DFT results

We ran r²SCAN on polar orthorhombic (Pca21) Hf0.5Zr0.5O2 with Y on 6.25% of the cation sites and H on 3.12% of the anion sites (stress-free, one quasi-random Hf15Zr15Y2O62H2 cell, uniform polarization reversal through the tetragonal structure) (remark: the same calculation in r2SCAN+rVV10 missed its lab check; real films switch at far lower fields) and found that its forward-switching intrinsic E_c, from the steepest gradient of the energy–polarization path is 11.6 MV/cm and its intrinsic coercive field from max. dE/dP along the path, backward switching is 10.2 MV/cm.
We ran r²SCAN on polar orthorhombic (Pca21) HfO2 with Si on 3.12% of the cation sites and Ce on 3.12% of the cation sites (zero stress, one Hf30SiCeO64 SQS supercell, coherent switching path through the t-phase) (remark: the same calculation in r2SCAN+rVV10 missed its lab check; the tetragonal structure is distorted; real films switch at far lower fields) and found that its forward-switching intrinsic E_c, from the steepest gradient of the energy–polarization path is 11.7 MV/cm and its intrinsic coercive field from max. dE/dP along the path, backward switching is 11.1 MV/cm.
When polar orthorhombic (Pca21) Hf0.5Zr0.5O2 with Zn on 3.12% of the cation sites and compensating vacancies on 1.56% of the O sites ((111) film at 0% biaxial strain, one quasi-random Zr16Hf15ZnO63 cell, uniform polarization reversal through the tetragonal structure) is calculated with r2SCAN+rVV10 (remark: this method missed its lab check; real films switch at far lower fields), the forward-switching intrinsic E_c, from the steepest gradient of the energy–polarization path is 11.2 MV/cm and the intrinsic coercive field from max. dE/dP along the path, backward switching is 10.8 MV/cm.
We ran PBEsol on Gd/F co-substituted polar orthorhombic HfO2, Gd at 12.5% of the cation sublattice and F at 6.25% of the anion sublattice (zero stress, one Hf28Gd4O60F4 SQS supercell, coherent switching path through the t-phase) (remark: the same calculation in r2SCAN+rVV10 missed its lab check; real films switch at far lower fields) and found that its forward-switching intrinsic E_c, from the steepest gradient of the energy–polarization path is 17.1 MV/cm and its intrinsic coercive field from max. dE/dP along the path, backward switching is 13.4 MV/cm.
We ran LDA on wz-AlN:Sr,Ge with 8.33% Sr and 8.33% Ge as percentages of all cation sites (σ = 0, Al40Sr4Ge4N48 SQS (one configuration), homogeneous P reversal, wurtzite → h-BN-like → inverted wurtzite) (remark: the same calculation in r2SCAN+rVV10 missed its lab check; real films switch at far lower fields) and found that its forward-switching intrinsic E_c, from the steepest gradient of the energy–polarization path is 33.5 MV/cm and its intrinsic coercive field from max. dE/dP along the path, backward switching is 33.1 MV/cm.
We ran r2SCAN+rVV10 on polar o-phase Hf0.5Zr0.5O2 (Pca21, No. 29) with anion-site fractions of 1.56% N and 1.56% F (zero stress, one Hf16Zr16O62NF SQS supercell, coherent switching path through the t-phase) (remark: this method missed its lab check; real films switch at far lower fields) and found that its forward-switching intrinsic E_c, from the steepest gradient of the energy–polarization path is 15.2 MV/cm and its intrinsic coercive field from max. dE/dP along the path, backward switching is 14.5 MV/cm.
We ran LDA on polar orthorhombic ZrO2 doped with 3.12% Mg (cation-site basis) with both compensating (1.56%) and uncompensated (3.12%) vacancies on the O sites (zero stress, one Zr31MgO61 SQS supercell, coherent switching path through the t-phase) (remark: the same calculation in r2SCAN+rVV10 missed its lab check; real films switch at far lower fields) and found that its forward-switching intrinsic E_c, from the steepest gradient of the energy–polarization path is 9.9 MV/cm and its intrinsic coercive field from max. dE/dP along the path, backward switching is 7.4 MV/cm.
When polar orthorhombic Hf0.5Zr0.5O2 (space group 29) with cation-site Gd at 12.5% and compensating O vacancies on 3.12% of the O sublattice (film orientation (111), biaxial strain 0%, one Hf14Zr14Gd4O62 SQS, switching path: uniform, via Pbcm, oxygen through the cation planes) is calculated with r2SCAN+rVV10 (remark: this method missed its lab check; real films switch at far lower fields), the forward-switching intrinsic E_c, from the steepest gradient of the energy–polarization path is 21.3 MV/cm and the intrinsic coercive field from max. dE/dP along the path, backward switching is 30.7 MV/cm.
When polar orthorhombic Hf0.25Zr0.75O2 (space group 29) with cation-site Sc at 12.5% and compensating O vacancies on 3.12% of the O sublattice (zero stress, one Zr21Hf7Sc4O62 SQS supercell, coherent switching path through the t-phase) is calculated with r2SCAN+rVV10 (remark: this method missed its lab check; probably an upper bound; real films switch at far lower fields), the forward-switching intrinsic E_c, from the steepest gradient of the energy–polarization path is 5.8 MV/cm and the intrinsic coercive field from max. dE/dP along the path, backward switching is 4.7 MV/cm.
When wz-Al0.67Sc0.33N:Zn,Ti with 2.08% Zn and 2.08% Ti as percentages of all cation sites (σ = 0, Al30Sc16TiZnN48 SQS (one configuration), homogeneous P reversal, wurtzite → h-BN-like → inverted wurtzite) is calculated with PBEsol (remark: the same calculation in r2SCAN+rVV10 missed its lab check; real films switch at far lower fields), the forward-switching intrinsic E_c, from the steepest gradient of the energy–polarization path is 7.7 MV/cm and the intrinsic coercive field from max. dE/dP along the path, backward switching is 6.8 MV/cm.
We ran LDA on polar orthorhombic (Pca21) ZrO2 with Ca on 6.25% of the cation sites and Ta on 12.5% of the cation sites (zero external stress, single Zr26Ta4Ca2O64 SQS cell, concerted ferroelectric switching by O migration across the cation layers via Pbcm) (remark: the same calculation in r2SCAN+rVV10 missed its lab check; real films switch at far lower fields) and found that its forward-switching intrinsic E_c, from the steepest gradient of the energy–polarization path is 15.8 MV/cm and its intrinsic coercive field from max. dE/dP along the path, backward switching is 17.9 MV/cm.
When polar orthorhombic ZrO2 doped with 3.12% Sr (cation-site basis) with both compensating (1.56%) and uncompensated (3.12%) vacancies on the O sites (zero external stress, single Zr31SrO61 SQS cell, concerted ferroelectric switching by O migration across the cation layers via Pbcm) is calculated with r²SCAN (remark: the same calculation in r2SCAN+rVV10 missed its lab check; real films switch at far lower fields), the forward-switching intrinsic E_c, from the steepest gradient of the energy–polarization path is 14.2 MV/cm and the intrinsic coercive field from max. dE/dP along the path, backward switching is 13.6 MV/cm.
We ran PBEsol on V/N co-substituted polar orthorhombic ZrO2, V at 6.25% of the cation sublattice and N at 3.12% of the anion sublattice (zero stress, single Zr30V2O62N2 SQS cell, homogeneous polarization switching with polar and spacer layers interchanged) (remark: the same calculation in r2SCAN+rVV10 missed its lab check; real films switch at far lower fields) and found that its forward-switching intrinsic E_c, from the steepest gradient of the energy–polarization path is 8.4 MV/cm and its intrinsic coercive field from max. dE/dP along the path, backward switching is 4.5 MV/cm.
We ran PBEsol on wz-AlN:Zn,Zr with 16.7% Zn and 16.7% Zr as percentages of all cation sites ((0001) layer under equibiaxial strain of +3%, one Al32Zn8Zr8N48 special quasi-random cell, domain-wall-free polarity inversion through the h-BN-like layered structure) (remark: the same calculation in r2SCAN+rVV10 missed its lab check; real films switch at far lower fields) and found that its forward-switching intrinsic E_c, from the steepest gradient of the energy–polarization path is 13.7 MV/cm and its intrinsic coercive field from max. dE/dP along the path, backward switching is 13.2 MV/cm.
We ran r²SCAN on polar orthorhombic (Pca21) HfO2 with Mg on 6.25% of the cation sites and Mo on 6.25% of the cation sites (zero stress, single Hf28Mg2Mo2O64 SQS cell, homogeneous polarization switching with polar and spacer layers interchanged) (remark: the same calculation in r2SCAN+rVV10 missed its lab check; another path to the same state is lower; real films switch at far lower fields) and found that its forward-switching intrinsic E_c, from the steepest gradient of the energy–polarization path is 20.9 MV/cm and its intrinsic coercive field from max. dE/dP along the path, backward switching is 16.1 MV/cm.
When wurtzite Al0.75Sc0.25N with P on 2.08% of the anion sites (stress-free, one quasi-random Al36Sc12PN47 cell, uniform polarization reversal through the layered hexagonal structure) is calculated with PBEsol (remark: the same calculation in r2SCAN+rVV10 missed its lab check; real films switch at far lower fields), the forward-switching intrinsic E_c, from the steepest gradient of the energy–polarization path is 15.2 MV/cm and the intrinsic coercive field from max. dE/dP along the path, backward switching is 14.7 MV/cm.
When wz-AlN:Mg,Si with 8.33% Mg and 8.33% Si as percentages of all cation sites ((0001) layer under equibiaxial strain of -1%, one Al40Mg4Si4N48 special quasi-random cell, domain-wall-free polarity inversion through the h-BN-like layered structure) is calculated with r2SCAN+rVV10 (remark: this method missed its lab check; real films switch at far lower fields), the forward-switching intrinsic E_c, from the steepest gradient of the energy–polarization path is 42.9 MV/cm and the intrinsic coercive field from max. dE/dP along the path, backward switching is 42.7 MV/cm.
When polar o-phase ZrO2 (Pca21, No. 29) with anion-site fractions of 3.12% N and 3.12% F (stress-free conditions, Zr32O60N2F2 computational cell, concerted polarization reversal of the whole cell via the tetragonal state) is calculated with r²SCAN (remark: the same calculation in r2SCAN+rVV10 missed its lab check; real films switch at far lower fields), the forward-switching intrinsic E_c, from the steepest gradient of the energy–polarization path is 11.2 MV/cm and the intrinsic coercive field from max. dE/dP along the path, backward switching is 10.3 MV/cm.
We ran r2SCAN+rVV10 on polar orthorhombic Hf0.5Zr0.5O2 (space group 29) with cation-site Be at 3.12% and compensating O vacancies on 1.56% of the O sublattice (Zr16Hf15BeO63 SQS (one configuration), (001) film strained biaxially by -2%, collective polarization reversal, o-t-o path) (remark: this method missed its lab check; real films switch at far lower fields) and found that its forward-switching intrinsic E_c, from the steepest gradient of the energy–polarization path is 13.8 MV/cm and its intrinsic coercive field from max. dE/dP along the path, backward switching is 8.2 MV/cm.
When polar orthorhombic (Pca21) Hf0.5Zr0.5O2 with Ti on 12.5% of the cation sites (film orientation (111), biaxial strain -2%, one Hf14Zr14Ti4O64 SQS, switching path: uniform, via Pbcm, oxygen through the cation planes) is calculated with LDA (remark: the same calculation in r2SCAN+rVV10 missed its lab check; real films switch at far lower fields), the forward-switching intrinsic E_c, from the steepest gradient of the energy–polarization path is 13.6 MV/cm and the intrinsic coercive field from max. dE/dP along the path, backward switching is 13.3 MV/cm.
We ran r2SCAN+rVV10 on polar orthorhombic (Pca21) Hf0.5Zr0.5O2 with Mg on 6.25% of the cation sites and Ta on 12.5% of the cation sites (zero stress, one Hf13Zr13Ta4Mg2O64 SQS supercell, coherent switching path through the t-phase) (remark: this method missed its lab check; the tetragonal structure is distorted; real films switch at far lower fields) and found that its forward-switching intrinsic E_c, from the steepest gradient of the energy–polarization path is 10.6 MV/cm and its intrinsic coercive field from max. dE/dP along the path, backward switching is 13.1 MV/cm.
When wz-AlN:Zn,Hf with 16.7% Zn and 16.7% Hf as percentages of all cation sites ((0001) layer under equibiaxial strain of -1%, one Al32Zn8Hf8N48 special quasi-random cell, domain-wall-free polarity inversion through the h-BN-like layered structure) is calculated with PBEsol (remark: the same calculation in r2SCAN+rVV10 missed its lab check; real films switch at far lower fields), the forward-switching intrinsic E_c, from the steepest gradient of the energy–polarization path is 29.3 MV/cm and the intrinsic coercive field from max. dE/dP along the path, backward switching is 29.3 MV/cm.
When polar orthorhombic Hf0.5Zr0.5O2 (space group Pca2₁) (Hf16Zr16O64 SQS (one configuration), (011) film strained biaxially by +1%, collective polarization reversal, o-t-o path) is calculated with r²SCAN (remark: the same calculation in r2SCAN+rVV10 missed its lab check; real films switch at far lower fields), the forward-switching intrinsic E_c, from the steepest gradient of the energy–polarization path is 13.8 MV/cm and the intrinsic coercive field from max. dE/dP along the path, backward switching is 13.4 MV/cm.
We ran r²SCAN on Sc/H co-substituted polar orthorhombic ZrO2, Sc at 6.25% of the cation sublattice and H at 3.12% of the anion sublattice (zero stress, one Zr30Sc2O62H2 SQS supercell, coherent switching path through the t-phase) (remark: the same calculation in r2SCAN+rVV10 missed its lab check; real films switch at far lower fields) and found that its forward-switching intrinsic E_c, from the steepest gradient of the energy–polarization path is 10.2 MV/cm and its intrinsic coercive field from max. dE/dP along the path, backward switching is 9.1 MV/cm.
When Pca21-phase Hf0.5Zr0.5O2 doped with 3.12% Al and 3.12% Gd (cation-site basis) and containing 1.56% compensating O vacancies (O-site basis) (zero external stress, single Hf15Zr15AlGdO63 SQS cell, concerted ferroelectric switching by O migration across the cation layers via Pbcm) is calculated with LDA (remark: the same calculation in r2SCAN+rVV10 missed its lab check; real films switch at far lower fields), the forward-switching intrinsic E_c, from the steepest gradient of the energy–polarization path is 14.9 MV/cm and the intrinsic coercive field from max. dE/dP along the path, backward switching is 14.5 MV/cm.
We ran r²SCAN on wurtzite AlN with Zn on 16.7% of the cation sites and Ge on 16.7% of the cation sites (stress-free, one quasi-random Al32Zn8Ge8N48 cell, uniform polarization reversal through the layered hexagonal structure) (remark: the same calculation in r2SCAN+rVV10 missed its lab check; real films switch at far lower fields) and found that its forward-switching intrinsic E_c, from the steepest gradient of the energy–polarization path is 40.6 MV/cm and its intrinsic coercive field from max. dE/dP along the path, backward switching is 39.2 MV/cm.
When wz-GaN:Ca,Ge with 25% Ca and 25% Ge as percentages of all cation sites (σ = 0, Ga24Ca12Ge12N48 SQS (one configuration), homogeneous P reversal, wurtzite → h-BN-like → inverted wurtzite) is calculated with r2SCAN+rVV10 (remark: this method missed its lab check; real films switch at far lower fields), the forward-switching intrinsic E_c, from the steepest gradient of the energy–polarization path is 35.8 MV/cm and the intrinsic coercive field from max. dE/dP along the path, backward switching is 36.8 MV/cm.
When polar orthorhombic (Pca21) ZrO2 with Ba on 6.25% of the cation sites and Nb on 12.5% of the cation sites (zero stress, single Zr26Nb4Ba2O64 SQS cell, homogeneous polarization switching with polar and spacer layers interchanged) is calculated with LDA (remark: the same calculation in r2SCAN+rVV10 missed its lab check; real films switch at far lower fields), the forward-switching intrinsic E_c, from the steepest gradient of the energy–polarization path is 11.2 MV/cm and the intrinsic coercive field from max. dE/dP along the path, backward switching is 8.2 MV/cm.
When wurtzite-structure ZnO with 25% of its cation sites occupied by Cd ((0001) layer under equibiaxial strain of +1%, one Zn36Cd12O48 special quasi-random cell, domain-wall-free polarity inversion through the h-BN-like layered structure) is calculated with r2SCAN+rVV10 (remark: this method missed its lab check; real films switch at far lower fields), the forward-switching intrinsic E_c, from the steepest gradient of the energy–polarization path is 21.6 MV/cm and the intrinsic coercive field from max. dE/dP along the path, backward switching is 21.7 MV/cm.
We ran PBEsol on polar orthorhombic (Pca21) HfO2 with Y on 6.25% of the cation sites and W on 3.12% of the cation sites (stress-free, one quasi-random Hf29Y2WO64 cell, uniform polarization reversal with oxygen crossing the cation planes, through Pbcm) (remark: the same calculation in r2SCAN+rVV10 missed its lab check; real films switch at far lower fields) and found that its forward-switching intrinsic E_c, from the steepest gradient of the energy–polarization path is 18.7 MV/cm and its intrinsic coercive field from max. dE/dP along the path, backward switching is 18.7 MV/cm.
We ran PBEsol on polar orthorhombic Hf0.5Zr0.5O2 (space group 29) with cation-site Ba at 3.12% and compensating O vacancies on 1.56% of the O sublattice ((001)-oriented film at -1% epitaxial strain, biaxial, one Zr16Hf15BaO63 special quasirandom structure, uniform switching in which polar layers become spacers and vice versa) (remark: the same calculation in r2SCAN+rVV10 missed its lab check; real films switch at far lower fields) and found that its forward-switching intrinsic E_c, from the steepest gradient of the energy–polarization path is 12.5 MV/cm and its intrinsic coercive field from max. dE/dP along the path, backward switching is 10.2 MV/cm.
We ran PBEsol on wurtzite ZnO with Li on 4.17% of the cation sites and Sc on 4.17% of the cation sites (stress-free, one quasi-random Zn44Li2Sc2O48 cell, uniform polarization reversal through the layered hexagonal structure) (remark: the same calculation in r2SCAN+rVV10 missed its lab check; real films switch at far lower fields) and found that its forward-switching intrinsic E_c, from the steepest gradient of the energy–polarization path is 15.0 MV/cm and its intrinsic coercive field from max. dE/dP along the path, backward switching is 14.4 MV/cm.